Crystal	Symmetry	Case	Theory	Remark	Result
O$_{8}$Sn$_{2}$TiV	Immm, No. 71	-	GGA-PBEsol	-	cell volume per atom 11.1 Å³/atom
MgO$_{4}$Ru	Pnc2, No. 30	+1.6% biaxial strain in the (001) plane, other dimensions held	HSE	doubtful: it relaxed to a cell whose proportions differ from the given one's by over 8%	theoretical E$_{g}$ (direct) 1.147 eV; strain-induced change in total energy 5.232 meV atom⁻¹; mean in-plane stress σ$_{∥}$ (positive = tensile) 4.726 GPa
Hf2CGe	R3m	-	GGA-PBEsol	-	orientationally averaged ρλ figure of merit 11.87 10⁻¹⁶ Ω m²; (ρλ)_ab 10.36 10⁻¹⁶ Ω m²; ρλ product along [001] 16.75 10⁻¹⁶ Ω m²; Poisson's ratio ν$_{H}$ in the Hill approximation 0.236; polycrystalline longitudinal elastic wave velocity v$_{l}$ 5.040 km/s; transverse sound velocity v$_{t}$ of the polycrystalline aggregate 2.963 km/s
Cs$_{3}$FO$_{4}$S	P$\bar{4}$3m, No. 215	-	HSE	-	cell volume per atom 23.6 Å³/atom
AlHfIrRu	F$\bar{4}$3m, No. 216	on the lattice of TiRuIrAl	M11	-	theoretical E$_{g}$ (direct) 4.605 eV
Al$_{3}$AsGaSb$_{3}$	R3m, No. 160	+1.5% uniaxial strain along [1-100]	PET-OMat-S+D3(BJ) (machine-learned potential)	without LO-TO splitting	highest phonon wavenumber at q = 0 (without LO–TO splitting) 359 cm^-1
As$_{2}$La$_{3}$O	Immm, No. 71	-	HSE	-	theoretical energy gap 0.00 eV
WC-type NNb	-	-3% uniaxial strain along [11-20]	r²SCAN	-	mean ε$_{trans}$ 0.641 %